DFT results

At the r²SCAN+rVV10 level, an atomically thin sheet of TeAsCl (P6$_3$mc) (2-layer) (remark: doubtful) shows an ionization potential of 7.25 eV.
At the HSE level, the Hg$_2$Cd$_3$S$_3$Se$_2$ (100) surface (C2) (film thickness 18.8 Å) shows an ionization potential of 6.46 eV.
At the DFT-LDA level, an atomically thin sheet of Bi$_2$S$_2$Te (R3m) (1-layer slab) (remark: doubtful) shows an ionization potential of 6.49 eV.
At the HSE level, a sheet of AgSbGa2S5 (remark: doubtful) shows an ionization potential of 4.17 eV.
According to HSE, the potassium dititanate (010) surface (C2/m) (film thickness 3.8 Å) has an ionization potential of 5.63 eV.
According to r²SCAN+D3(BJ)-ATM, an atomically thin sheet of ZrP$_2$O$_6$F$_2$ (P-3m1) (2-layer) has an ionization potential of 8.31 eV.
According to r²SCAN, an atomically thin sheet of Al$_2$In$_2$S$_3$Se has an ionization potential of 6.46 eV.
At the DFT-LDA level, an atomically thin sheet of NaH$_2$I (P2$_1$/m) (2-layer) shows an ionization potential of 6.12 eV.
According to DFT-LDA, the (100) surface of WTiO4 (P21212) (4.6 Å film) has an ionization potential of 5.83 eV.
According to DFT-LDA, the (100) surface of ScCuOS (P4/nmm) (10.8 Å film) (remark: doubtful: the cells may differ in a second way, such as a distortion that only some of them made, so their differences needn't come from the stated change) has an ionization potential of 4.50 eV.
At the r²SCAN-L level, an atomically thin sheet of W$_2$S$_3$Te (C2/m) (2-layer) shows an ionization potential of 4.34 eV.
At the r²SCAN level, the cadmium diarsenide (110) surface (Pna2$_1$) (film thickness 9.9 Å) shows an ionization potential of 4.74 eV.
According to vdW-DF2, the HfZnN$_2$ (11-20) surface (P3m1) (film thickness 4.8 Å) has an ionization potential of 4.22 eV.
At the DFT-LDA level, the Ge$_2$Sb$_2$SeTe$_4$ (010) surface (Cm) (film thickness 11.8 Å) shows an ionization potential of 4.76 eV.
According to HSE12, the Ba$_4$SbBr$_5$ (110) surface (C2/m) (film thickness 14.2 Å) has an ionization potential of 4.24 eV.
According to HISS, the NiY$_2$BaO$_5$ (100) surface (Immm) (film thickness 3.7 Å) (remark: not the ground state) has an ionization potential of 5.52 eV.
At the HSE level, an atomically thin sheet of MnAs$_2$F$_{12}$ (P-1) (2-layer) shows an ionization potential of 10.11 eV.
According to GGA-PBEsol, the (010) surface of In3SbS6 (P21/m) (3.8 Å film) has an ionization potential of 6.16 eV.
At the r²SCAN level, the scheelite-type calcium tungsten oxide (101) surface (film thickness 4.7 Å) shows an ionization potential of 7.57 eV.
At the HSE12s level, a sheet of AlOCl (Pca21) (2 layers) shows an ionization potential of 9.29 eV.
At the rVV10 level, a sheet of CuSe2Cl (P21/c) (1 layer) shows an ionization potential of 5.65 eV.
At the r²SCAN level, substitutional Ti on the In site in a sheet of InSbSe$_3$ (1 out of 4) (remark: doubtful) shows an ionization potential of 5.13 eV.
According to HSE, the Ga$_4$InPSb$_4$ (11-20) surface (R3m) (film thickness 4.3 Å) has an ionization potential of 5.36 eV.
According to HISS, neutral antisite S on the Sn sublattice in a sheet of SnHfSSe$_3$ (simulation box of 24 atoms) (remark: doubtful) has an ionization potential of 6.80 eV.
According to HSE, an atomically thin sheet of Ga$_3$SeS$_2$ (remark: doubtful) has an ionization potential of 6.50 eV.
At the HISS+SOC level, the Ga$_3$Ba (10-11) surface (P6$_3$/mmc) (film thickness 3.6 Å) (remark: doubtful: this k-mesh is coarse for a metal) shows an ionization potential of 4.15 eV.
At the rVV10 level, an atomically thin sheet of Mo$_2$WS$_6$ (Cm) (2-layer) (remark: doubtful) shows an ionization potential of 5.60 eV.
According to GGA-PBEsol, the hexagonal lanthanum(III) bromide (0001) surface (film thickness 15.6 Å) has an ionization potential of 6.45 eV.
At the HSE level, the Rb$_2$Te$_5$ (001) surface (C2/m) (film thickness 10.2 Å) shows an ionization potential of 3.68 eV.
At the HSE level, the (001) surface of LaBrI2 (P21/m) (15.0 Å film) shows an ionization potential of 7.18 eV.
At the SCAN+rVV10 level, the (11-20) surface of Cd2Hg3S2Te3 (R3m) (8.8 Å film) shows an ionization potential of 5.40 eV.
At the GGA-PBEsol level, the Nb$_3$AsP$_2$ (100) surface (Fdd2) (film thickness 3.6 Å) shows an ionization potential of 4.51 eV.